First-principles data

crystal & space group & functional & remark & result & lab value \\
\hline
NaTlSb2S4 & C2 & r2SCAN+rVV10 & - & atomic volume 26.0 Å^3/atom & - \\
GaPO$_4$ & #82 & r2SCAN+rVV10 & without LO-TO splitting & maximum zone-center phonon frequency (no LO-TO splitting) 1061 cm-1 & - \\
rocksalt PbS & - & r2SCAN+rVV10 & - & total (electronic + ionic) dielectric constant 194.2 & static permittivity = 172 (300 K, low frequency) \\
lanthanum cobalt nickel boride LaCo$_2$NiB$_2$ & #65 & DFT-r2SCAN & - & crystallographic density D$_x$ 8.09 g/cm³; cohesive energy per atom 5.38 eV per atom; electronic density of states at the Fermi level N(E$_F$) 0.269 per eV per atom & - \\
actinium titanium silicide AcTiSi$_3$ & #194 & DFT-r2SCAN & - & line resistivity at 8 nm linewidth and 300 K (square cross-section, r2SCAN) 62.5 μΩ·cm & - \\
Li$_2$CdZn intermetallic & #216 & r2SCAN+rVV10 & - & total magnetic moment per atom 0.00 Bohr magnetons per atom & - \\
ScZr intermetallic & #187 & DFT-r2SCAN & - & enthalpy of formation 0.03 eV per atom & - \\
HgScSI & #59 & DFT-HSE06 & - & computed band-gap energy 0.00 eV & - \\
beta-SnSe & Cmcm & optB86b-vdW & - & enthalpy of formation -0.46 eV per atom & formation enthalpy = -94.5 kJ/mol (β, 298 K) \\
Li$_2$PdBe intermetallic & #216 & DFT-r2SCAN & - & computed band-gap energy 0.00 eV & - \\
AlHTe$_2$ & #6 & r2SCAN+D4 & - & total magnetic moment per atom 0.00 Bohr magnetons per atom & - \\
scandium aluminum bromide ScAlBr$_6$ & #149 & r2SCAN+rVV10 & - & enthalpy of formation -1.59 eV per atom & - \\
LiPd intermetallic & #166 & DFT-PBEsol & - & electrical resistivity at 300 K 3.6 μΩ·cm & - \\
K$_2$Th$_2$P$_3$F & #187 & GW (G₀W₀@r2SCAN) & - & computed band-gap energy 1.69 eV & - \\
Li$_2$YRh$_2$ intermetallic & #139 & DFT-r2SCAN & - & atomic volume 16.6 Å^3/atom & - \\
LiMg$_2$Ag intermetallic & #123 & DFT-r2SCAN & - & electrical resistivity at 300 K 5.8 μΩ·cm & - \\